[GGA-PBE] Sn3Pb3Si2 in P3m1, +2% strain applied along the [1-100] axis: a-axis length = 4.650 Å, c = 15.17 Å, theoretical density = 6.127 g/cc, average nearest-neighbour interatomic distance = 2.768 Å, minimum first-shell distance around Si = 2.659 Å, longest Si bond length in the first coordination shell = 2.811 Å
[GGA-PBEsol] Fe2PbGeI2, two-dimensional structure: electron work function = 4.24 eV
[SevenNet-0 (machine-learned potential)] NbRuCoAl in P4mm, biaxial ε_∥ = -2.4%, (001) plane (remark: doubtful: it relaxed to a cell whose proportions differ from the given one's by over 8%): min. optical phonon freq. at Γ (imag. as negative) = 97.32 1/cm
[PBE+U] KLiFeO2 in Cccm: heat of formation = -1.64 eV/atom
[PBE+U] MgCo2V2O8 in C2/m: a-axis length = 10.01 Å, unit-cell edge length b = 6.029 Å, c = 5.846 Å, β angle of the conventional unit cell = 123.0 °
[GGA-PBEsol] MgSe2O5 in C2/c, +2.4% uniaxial strain along [001], other dimensions held: strain energy per atom = 0.757 meV per atom, applied uniaxial stress (σ > 0 for tension) = 1.141 GPa
[PET-OMat-S (machine-learned potential)] PtAgCuAl in Pmmm: atomic volume = 14.7 A^3/atom
[GGA-PBE] KTiOTe in Pmm2: longest Ti bond length in the first coordination shell = 1.935 Å
[rev-vdW-DF2] B2 HfOs, biaxial ε_∥ = -2%, (111) plane (remark: without LO-TO splitting): highest optical phonon frequency at Γ = 169 1/cm
[LAK] TaSiC2 in P63mc (remark: doubtful: it includes the strain energy of another functional's geometry): heat of formation = 0.04 eV/atom
[HSE06@PBE] CsCl in Pm-3m, -3% biaxial strain in the (110) plane: calculated min. direct gap = 6.367 eV; vs lab value: unstrained CsCl (Pm-3m): band gap 8.3 eV
[GGA-PBE] ZrNb2CN2 in I4/mmm, biaxial ε_∥ = +3%, (110) plane: density of states within about 0.2 eV of the Fermi energy = 0.430 states/eV per atom
[GGA-PBE] CSi2O6 in C2: effective mass of electrons = 0.53 m_0
[PET-MAD-S 1.6 (machine-learned potential)] Ta2Nb4AsP5 in Cm: G_H = 98.24 GPa, Young's modulus (Voigt–Reuss–Hill average) = 246.7 GPa, Poisson's ratio (Voigt–Reuss–Hill average) = 0.255, longitudinal sound velocity v_l (polycrystalline) = 6.022 km s⁻¹, v_t (polycrystal) = 3.451 km s⁻¹, Debye temperature from elastic wave velocities = 451.5 K
[GGA-PBEsol] TiFeTe4 in P2/m (remark: not the ground state): Fe-site bond length averaged over the 6 nearest neighbours = 2.590 Å
[DFT-LDA] Li2SnO2 in P-3m1: atomic volume = 11.1 A^3/atom
[Tersoff (force field)] GeSi9 in Imm2: Debye temperature from elastic wave velocities = 540.0 K
[GGA-PBE] InGa5P6 in Cm (remark: doubtful): static dielectric constant ε_0 = 13.3
[GGA-PBE] Cs4SnPI3 in P-6m2, +0.5% strain applied along the [0001] axis: calculated bandgap energy = 0.00 eV
[DFT-LDA] alpha-cristobalite SiO2 in P41212: calculated bandgap energy = 5.49 eV; vs lab value: SiO2 (phase not stated): band gap 9.0 eV (300 K)
[GGA-PBE] LuTaO4 in P2/c (remark: doubtful: this method may have relaxed the cell to another structure than the given one): minimum first-shell distance around O = 1.902 Å, longest O bond length in the first coordination shell = 2.187 Å
[PBE+D3(BJ)] hafnium(IV) telluride (HfTe2) in P-3m1: atomic volume = 28.7 A^3/atom
[PW91] CuCoNi2Al4 in Pmmm: density of states within about 0.2 eV of the Fermi energy = 0.460 states/eV per atom
[r2SCAN meta-GGA] ZrTi3Si3Ge in Pm, biaxial ε_∥ = -0.75%, (010) plane: density of states within about 0.2 eV of the Fermi energy = 0.257 states/eV per atom